Simulation summary

We ran r2SCAN+rVV10 + transition-state theory with a kT/h prefactor on a regular Si-Ge bond near the interface of SiO2 on Ge(001) (0.2 Å into the amorphous SiO2 from interface 2, total charge 0, reaction: Si-Ge + H2O → Si-OH + H-Ge) (remark: one path at one site in one model; not checked against measurements) and found that its log10 kf (kf in s⁻¹, ZPE-corrected) at 125 °C is 2.1, its log10 kf (kf in s⁻¹, ZPE-corrected) at 400 °C is 6.8, its log10 k_−1 (k_−1 in s⁻¹, reverse step, ZPE-corrected) at 125 °C is 0.3 and its log10 k_−1 (k_−1 in s⁻¹, reverse step, ZPE-corrected) at 400 °C is 5.7.
When a gain peak (mostly the umbrella of CH3 bonded to C) in the infrared difference spectrum (after less before, reacting groups only, field normal to the surface, 20 cm-1 line width) of the step ZnEt2 → ZnEt* + Et* on clean Ir(111) surface (supercell cross-section 1.0 nm²) is calculated with r2SCAN+rVV10 (remark: such values missed their lab check in r2SCAN+rVV10; noisy force constants; the product may have lower forms), the ν̃_harm is 1389 cm^-1.
We ran ωB97M-V/SMD//B3LYP-D4 on the aqueous oxidation of the Ge-Si bond of GeH2-Si on an edge of a ten-atom cage cut from silicon and capped with H, as on a (100) face, with Si elsewhere (a cluster model of SiGe) by H2O2 (3 further explicit waters, etchant at 1 mol/L, multistep oxidation) (remark: this method missed its lab check; ωB97M-V's barriers for Ge and SiGe are far above those from measured etch rates) and found that its gas-phase electronic energy term in the Gibbs free energy barrier ΔG‡ at 25 °C is 66.6 kJ mol⁻¹, its implicit-solvent correction to the activation free energy at 25 °C is 14.4 kJ mol⁻¹, its contribution of the zero-point energy change to the free energy of activation at 25 °C is -4.0 kJ mol⁻¹, its thermal enthalpy term in the activation free energy at 25 °C is 0.3 kJ mol⁻¹ and its entropy term (-TΔS) of the free energy barrier at 25 °C is 55.2 kJ mol⁻¹.
When Ir solute in tantalum (space group Im-3m) is calculated with r2SCAN meta-GGA (remark: this method missed its lab check on differences between solutes), the activation energy for vacancy-mediated diffusion at equilibrium, referenced to the most stable site is 5.02 eV.
When atomic H adsorbed on Si-terminated Mo3Si(110) precovered with 17.7 H per nm² (cell cross-section 1.35 nm^2) is calculated with r2SCAN+rVV10//rev-vdW-DF2 (remark: the same calculation in rev-vdW-DF2 missed its lab check on clean surfaces; the layer rearranges into a higher form than its reference, and a lower one may exist; an adsorbed state may be short-lived; the search may have missed a lower arrangement of the layer), the formation energy w.r.t. H2 gas is -0.07 eV and the ΔE_ads relative to the clean surface (positive = weaker adsorption) is 0.08 eV.
We ran DD-PBE0 on HSE06 geometries on Sc on Hf's site next to interstitial Li in monoclinic HfO2 (space group P21/c) (charge +1, spin 1/2, about C1 symmetry, nucleus: Hf with 7 O at 2.04 to 2.21 Å, 2.21 Å from the atom with the most spin) (remark: the isotropic part lacks core polarization) and found that its A_iso(¹⁷⁷Hf) is -13.1 MHz and its dipolar ¹⁷⁷Hf hyperfine coupling constant T (A∥ = a_iso + 2T) is -0.52 MHz.
We ran ωB97M-V//ωB97X-D3(BJ) on gaseous CuCl(NMe3) (name: chloro(trimethylamine)copper) (remark: not checked against measurements; the ion is at best metastable) and found that its vertical photodetachment energy of the anion (loosely associated fragments) is 1.55 eV.
We ran G0W0@ωB97X-D3(BJ)//ωB97X-D3(BJ) on gaseous MoO2 (name: molybdenum dioxide) (remark: not checked against measurements) and found that its BE of occupied level 13 (levels counted from the highest, degeneracies grouped) is 27.6 eV and its BE of occupied level 14 (levels counted from the highest, degeneracies grouped) is 28.0 eV.
When a bilayer of GaSe-type In2SSe (S-In-In-Se from the bottom) in AbbA CbbC stacking (sites lettered from the bottom, anions in capitals) is calculated with DFT-LDA (remark: not checked against measurements), the energy of the valence band top measured from the vacuum level above is -5.797 eV and the vacuum-aligned CBM (top-side vacuum reference) is -4.652 eV.
We ran r2SCAN+rVV10//rev-vdW-DF2 on the reaction Si2H6* → SiH3SiH2* + H* on Ni/Si-terminated NiSi(111) precovered with 6.9 Cl per nm² (1.16 nm² cell) (remark: the same calculation in rev-vdW-DF2 missed its lab check on clean surfaces' barriers; the surface itself rearranges; any barrier to entering the layer is left out; the top lies below the separated reactants or products) and found that its transition-state energy relative to the gas-phase reactant is -0.56 eV.
We ran rev-vdW-DF2 on Ti(N(CH3)2)2Cl2 adsorbed on Si-terminated C54-TiSi2(111) precovered with 8.8 Cl per nm² (cell cross-section 1.36 nm^2) (remark: the surface itself rearranges; the layer rearranges into a lower form than its reference; the search may have missed a lower arrangement of the layer; may include a further rebuilding of the surface) and found that its net QTAIM charge on the adsorbate is 0.02 e, its ΔΦ_ads is -0.63 eV and its highest harmonic wavenumber of the adsorbate is 3029 cm^-1.
We ran r2SCAN with HSE06 band edges on Cr on Si's site in zinc-blende GeSi (space group F-43m) (remark: unreliable, as a larger cell changes the relaxation energy greatly; this method missed its lab check on levels) and found that its E_rel (h⁺ capture at q = -1) is 0.13 eV.
We ran HSE06 hybrid DFT on Cl replacing C neighboring vanadium replacing Si in 4H-silicon carbide (4H polytype, charge +3, spin 1/2, on the quasi-cubic site of C and the quasi-cubic site of Si, about Cs symmetry, nucleus: Cl with 3 Si at 2.30 to 2.31 Å and 1 V at 2.47 Å, part of the defect, 2.47 Å from the atom with the most spin) and found that its ³⁵Cl NQCC is 2.98 MHz, its ηQ is 0.38, its net spin within the atom's Voronoi cell is 0.004 electrons, its s-orbital spin population in the atom's PAW sphere is -0.001 electrons, its p-orbital spin population in the atom's PAW sphere is -0.004 electrons and its d-projected spin magnetization within the atom's PAW sphere is 0.002 electrons.
When a Sb substitutional neighboring interstitial Si (Sb_{Si}–Si_{i}) in diamond cubic silicon (N↑ − N↓ equivalent to 0 μB at q = +1 and 1 μB at q = 0, higher-lying local minimum at q = +1) is calculated with r2SCAN meta-GGA (remark: it has rearranged away from the named sites; one charge would lose its carrier to a band; such energies were too low in their lab check), the vertical optical emission energy, conduction band to defect, charge +1 before capture is 0.77 eV.
When the band of the bend of OH bonded to Si (mixed with the rock of CH3 bonded to C; rock of CH3 bonded to N; the highest in wavenumber of 3 such; 2 modes per cell) at the reacting site before the step (O)2Hf(NEtMe)2* + H2O → (O)2Hf(NEtMe)(OH)* + HNEtMe (earlier: Hf(NEtMe)4 binds at O-H and loses NEtMe as HNEtMe, then the grafted group loses NEtMe as HNEtMe to another O-H) on amorphous SiO2 with a surface OH density of 4.1 nm⁻² (supercell cross-section 1.5 nm²) is calculated with r2SCAN+rVV10 (remark: one small patch, and a learned potential made the glass), the contribution of the assigned motion to the band is 35 %.
We ran r2SCAN + transition-state theory on an interstitial H2 molecule in amorphous In-Ga-Zn oxide (In:Ga:Zn = 4:1:1) (mean over sites beside voids) (remark: a learned potential made the glass; not checked against measurements) and found that its log10 of the lowest-barrier hop rate per second for H2 migration, charge 0, at 100 °C is -1.8.
We ran r2SCAN on r2SCAN+rVV10 geometries on a C atom (in a molecule with no bond to the surface; bonded to 3 H and Si; one of 2 alike) of intact adsorbed SiMe2(NMe2)2 on H/Ru(0001) (1 ML, fcc hollow) (surface coverage 0.99 nm⁻²) (remark: at best metastable, as a reacted form is lower) and found that its atoms-in-molecules (AIM) charge on C in the ground state is -0.75 e.
We ran LAK with a full core hole on r2SCAN geometries on an O atom (neighbours Ga at 1.90 Å (which has 3 O), Zn at 1.94 Å (4 O), In at 2.13 Å (5 O); 1.94 Å from the defect) at an O vacancy (charge 0; the missing O was bonded to 2 In, 1 Ga and 1 Zn; nearest metals Ga at 1.6 Å, In at 1.7 Å, Zn at 2.1 Å, In at 2.5 Å and In at 3.5 Å) in amorphous In-Ga-Zn-O (In:Ga:Zn = 2:3:1) (remark: such values missed their lab check; a learned potential made the glass) and found that its O K-edge absorption onset shift relative to the same atom without the defect is -0.22 eV and its change in oxygen K-edge X-ray absorption centroid energy from that of the same atom without the defect is -0.83 eV.
We ran rev-vdW-DF2 on Hf(CpH)Cl2 adsorbed on Hf/N-terminated HfN(100) and found that its r_max(Hf–Cl), adsorbate-internal bonds is 2.52 angstrom.
We ran HSE06 hybrid DFT on the N interstitial (N_{i}) in ordered Hf0.5Zr0.5O2 (space group Pc) (N↑ − N↓ equivalent to 0 μB at q = +3 and 1 μB at q = +2, higher-lying local minimum at q = +3) and found that its generalised configuration coordinate offset ΔQ between the +3 and +2 charge states is 2.87 amu^½ Å and its maximum atomic displacement between charge states +3 and +2 is 0.34 angstrom.
We ran HSE06 hybrid DFT on Be replacing Ga (Be_{Ga}) in zinc-blende gallium phosphide (remark: not checked against measurements) and found that its maximum stable charge state, q_max is 0.00 e and its lowest charge state that is stable is -1 e.
We ran r2SCAN+rVV10 on the reaction Si-OH + CH3OH → Si-OCH3 + H2O of one molecule with one Si-OH bond in a-SiO2 with OH:Si = 1:6 (Si36O75H6 cell) (at one 1.61 Å bond picked for a low transition state, with the attacked Si bonded to 4 O, and the leaving O to 1 H and 1 Si at an angle of 120° to the bond, with the molecule beside it, before it reacts) (remark: the glass is a bond-switching model) and found that its interatomic distance from the attacked Si center to the leaving-group O is 1.59 angstrom, its Si–O distance (attacked atom to the molecule's O) is 3.69 angstrom, its d(O_molecule–H_transferred) is 0.97 angstrom and its leaving O–transferred H separation is 3.10 angstrom.
When an O substitutional neighboring a Sn substitutional (O_{C}–Sn_{C}) in carbon (space group Fd-3m) (q = -1, S = 1/2, approximately C1 symmetry) is calculated with PBEsol on HSE06 geometries, the total carbon spin population is 0.90 electrons, the total oxygen spin population is 0.09 electrons and the total tin spin population is 0.01 electrons.
When a Ga atom (bonded to 3 O at 1.77 to 1.80 Å and 1 S at 2.28 Å; bonded to the added S; 1.0 Å into the amorphous InGaZnO4 from the interface) at an O vacancy with added S (charge +2; 1.6 Å into the amorphous InGaZnO4 from the interface) in a stack of all-amorphous Al2O3-on-InGaZnO4 stack is calculated with PBEsol ΔSCF on HSE06 geometries (remark: atoms' shifts narrowly missed their lab check; one small model of the interface), the Ga 2p CLS vs. the same atom with the defect absent is 0.85 eV, the initial-state Ga 2p binding energy shift relative to the same atom in the defect-free structure is 1.15 eV and the Ga 2p chemical shift due to final-state effects, relative to the same atom in the defect-free system is -0.30 eV.
When cleavage on the (100) plane of AlSb (space group F-43m) (cut between atomic planes 1.54 Å apart, with Al outermost on one side and Sb on the other) is calculated with r2SCAN meta-GGA, the maximum local magnetic moment at a rigid opening of 1.9 Å is 0.14 μ_B, the maximum local magnetic moment at a rigid opening of 2.6 Å is 0.19 μ_B and the maximum local magnetic moment at a rigid opening of 3.6 Å is 0.21 μ_B.
We ran TASK on H_i defect near the interface of the h-BN/monolayer WSe2 heterostack (3.3 Å into the h-BN from interface 2, bonded to 1 N at charge +1, bonded to 2 B at charge -1) (remark: one site in one model; one charge is only metastable; includes a wider rearrangement of the stack; not converged with the cell's size; the same calculation in HSE06 missed its lab check) and found that its ε(+1/0) − E_VBM (monolayer WSe2) is 2.19 eV.
We ran r2SCAN meta-GGA on an extra Pt atom in fluorosilicate glass (SiOF) with 7% F (mean over cells' lowest sites) (remark: not checked against measurements; the glass is a bond-switching model) and found that its (2+/1+) CTL above the VBM is 0.95 eV, its (1+/0) CTL above the VBM is 2.30 eV and its (0/1−) CTL above the VBM is 4.94 eV.
When an ordered monolayer of C6H6O (R-OH → RO* + H*, R = phenyl, H* on a surface anion) on bare tetragonal SrTiO3(001), TiO2-ended (coverage 4.95 molecules nm⁻², 3 per surface cell) is calculated with rev-vdW-DF2, the average number of molecule–surface bonds is 1 per molecule and the mean d(O_mol–Ti_surf) is 1.84 angstrom.
We ran G0W0@ωB97X-D3(BJ)//ωB97X-D3(BJ) on gaseous PdH(acac) (name: (acetylacetonato)hydridopalladium) (remark: not checked against measurements) and found that its BE of occupied level 1 (levels counted from the highest, degeneracies grouped) is 8.6 eV, its BE of occupied level 2 (levels counted from the highest, degeneracies grouped) is 9.1 eV, its BE of occupied level 3 (levels counted from the highest, degeneracies grouped) is 9.8 eV, its BE of occupied level 4 (levels counted from the highest, degeneracies grouped) is 10.0 eV, its BE of occupied level 5 (levels counted from the highest, degeneracies grouped) is 10.3 eV and its BE of occupied level 6 (levels counted from the highest, degeneracies grouped) is 11.6 eV.
We ran r2SCAN meta-GGA on Fe solute in tungsten (space group Pm-3n) (remark: this method missed its lab check) and found that its Q_int (equilibrium, from the most stable site) is 5.48 eV.
When Pd in place of one W atom 3.1 Å below the Si-terminated tetragonal WSi2(112) surface is calculated with RPBE on rescaled rev-vdW-DF2 geometries (remark: the same calculation in rev-vdW-DF2 missed its lab check on pure metals), the reaction energy ΔE for host + Pd(s) → Pd-substituted host + W(s) is 0.71 eV and the solute segregation energy (zero at the corresponding site 5.1 Å deep, negative where this site is more stable) is -0.52 eV.
When the transition state of the gas-phase oxidative addition RhCl(PF3) + H2S → RhH(SH)Cl(PF3) (triplet path) is calculated with ωB97X-D3(BJ), the imaginary frequency ν‡ (absolute value) is 586 cm^-1, the Hirshfeld charge of the first reactant fragment is 0.03 e and the total spin population on the atoms of the first reactant is 1.65.